When an O atom (neighbours Ga at 1.85 Å (which has 3 O), Zn at 1.94 Å (4 O), In at 2.12 Å (6 O); 2.89 Å from the defect) at an O vacancy (charge 0; the missing O was bonded to 1 In, 1 Ga and 1 Zn; nearest metals Ga at 1.6 Å, In at 1.8 Å, Zn at 1.9 Å, Zn at 3.1 Å and Zn at 3.1 Å) in InGaZnO₄ (amorphous, low density, 5.53 g/cm³) is calculated with LAK ΔSCF on r2SCAN geometries (remark: not checked against measurements; a learned potential made the glass; includes a lasting rearrangement of the glass), the core-level O 1s binding-energy shift (relative to its element's mean in the defect-free film) is -0.42 eV.

We ran ωB97M-V/SMD//B3LYP-D4 on rupture of the Si–O linkage of Si(OSiH₃)₂(OH)-OSiH₃ (a molecular model of SiO₂) on attack by HF together with H₃PO₄ in water (microsolvated by 3 additional H2O, c(preassociated etchant) = 1 mol/L, associative path) (remark: this method missed its lab check) and found that its Gibbs energy of the reactant complex relative to the separated reactants (25 °C) is 35.5 kJ/mol, its Gibbs energy of the first transition state relative to the separated reactants (Si-F forms, 25 °C) is 61.4 kJ/mol, its Gibbs energy of the first intermediate relative to the separated reactants (adduct, 25 °C) is 46.2 kJ/mol, its Gibbs energy of the second intermediate relative to the separated reactants (adduct, 25 °C) is 38.0 kJ/mol, its Gibbs energy of the third transition state relative to the separated reactants (Si-O breaks, 25 °C) is 40.4 kJ/mol and its Gibbs energy of the product complex relative to the separated reactants (25 °C) is 21.7 kJ/mol.

We ran transition-state theory on rev-vdW-DF2//r2SCAN+rVV10 on the reaction O-H* + MoCl5 → O-MoCl4* + HCl at a full inhibitor layer of CF3COOH (bound by CF3COOH + OH* → C2O2F3* + H2O; 3.4 per nm²), less one molecule per cell, on a-SiO₂ slab with 4.1 surface OH per nm² (1.45 nm² supercell, gas pressure 10 Pa) (remark: not checked against measurements; one patch of a glass that a learned potential made; the slab has a lower form; with estimated vibrations) and found that its log10 of the net rate per site in s⁻¹, ignoring competing reactions (250 °C) is -5.7, its log10 of the net rate per site in s⁻¹, ignoring competing reactions (400 °C) is -4.7 and its log10 of the net rate per site in s⁻¹, ignoring competing reactions (550 °C) is -3.9.

When the reaction ScCl* + 2 F* → Sc vacancy + ScF2Cl(g) at a top Sc atom (originally bonded to 5 F) on ScF3(100) at its fivefold site (1.62 nm² cell) is calculated with ωB97M-V//r2SCAN+rVV10 (remark: not checked against measurements; the vacancy's form may be peculiar to r2SCAN+rVV10), the desorption energy of the etch product is 5.57 eV.